formula	symmetry	case	theory	remark	result
rock-salt HfC	Fm-3m	electrons	r2SCAN + SOC	The undoped crystal's own electrons and holes change the coefficient by 10 μV/K or more up to 10²¹ per cm³ at 300 K, up to 10²¹ at 600 K and up to 10²¹ at 900 K, and the second set's often at heavier doping and lower temperature too. Those values hang on the overlap, and on giving electrons and holes the same relaxation time. r2SCAN can close a real gap. HSE06 gives these bands no gap	peak thermoelectric power factor per relaxation time at 300 K 3.3 ×10¹⁰ W/(m K² s); peak thermoelectric power factor per relaxation time at 600 K 11 ×10¹⁰ W/(m K² s); peak thermoelectric power factor per relaxation time at 900 K 20 ×10¹⁰ W/(m K² s)
La2ZnO4	Pnma	at 600 K	DFT (r2SCAN)	-	median MFP of heat-carrying phonons 24 nm; median phonon group velocity (heat-carrying modes) 2.3 km s⁻¹; median τph (heat carriers) 9.0 ps
Am1 K1 Se4	P4/nbm	absolute temperature 300 K	r2SCAN+rVV10	-	lattice thermal conductivity along the a axis within a single 100 nm grain 1.8 W/(m·K); b-axis κph within one 100 nm crystallite 1.8 W/(m·K); c-axis lattice thermal conductivity of a single 100 nm grain 0.61 W/(m·K)
Ba1 O5 Ti2	C2	-	DFT (r2SCAN)	-	n for E ∥ (θ = 5° from z, φ = 180° from x) 2.168; n for E ∥ (θ = 85° from z, φ = 0° from x) 2.231; n (E ∥ b) 2.232
CaSeO4·2H2O	C2/c	-	r2SCAN+rVV10 and r2SCAN	-	electron–LO-phonon coupling constant αe 2.94; binding energy of the electron polaron 173 meV; electron polaron mass 1.1 m_0; mean LO phonon frequency ωLO 57 meV
kesterite Ag2ZnGeS4	I-4	-	DFT (r2SCAN)	-	strongest infrared line wavenumber 287 cm^-1; intensity of the strongest infrared line 578 km/mol; sum of infrared (IR) band intensities 2001 km/mol; highest LO frequency of the IR-active modes 396 cm^-1
BaGd2PtO5	P4/mbm	-	r2SCAN and HSE06	-	highest LO frequency of the IR-active modes 712 cm^-1
GaAlN2	Pmc21	-	DFT (r2SCAN)	-	static dielectric constant κ 9
Ba1 Nb2 O6	C2221	-	DFT (r2SCAN)	signs depend on the cell's orientation	piezoelectric stress coefficient e14 -0.18 C/m2; piezoelectric stress coefficient e25 -0.07 C/m2; piezoelectric stress coefficient e36 -0.14 C/m2
La1 Mo1 O4	Cmcm	absolute temperature 600 K	r2SCAN+U	-	frequency at 50% cumulative lattice thermal conductivity 61 cm^-1; frequency at 90% cumulative lattice thermal conductivity 479 cm^-1
Bi4 S7 Y1	Cm	-	r2SCAN+rVV10	-	formation enthalpy -0.8 eV per atom
Ca1 Cd1 Sn1	P-62m	-	r2SCAN + SOC	The undoped crystal's own electrons and holes change the coefficient by 10 μV/K or more up to 10²⁰ per cm³ at 300 K, up to 10²⁰ at 600 K and up to 10²⁰ at 900 K, and the second set's often at heavier doping and lower temperature too. Those values, of which some even have their sign reversed, hang on the overlap, and on giving electrons and holes the same relaxation time. r2SCAN can close a real gap. HSE06 gives these bands no gap	Sa (undoped, 300 K) -87 μV K⁻¹; Sa (undoped, 600 K) -101 μV K⁻¹; Sa (undoped, 900 K) -97 μV K⁻¹; Seebeck coefficient along c at zero doping and T = 300 K -22 μV K⁻¹; Seebeck coefficient along c at zero doping and T = 600 K -26 μV K⁻¹; Seebeck coefficient along c at zero doping and T = 900 K -30 μV K⁻¹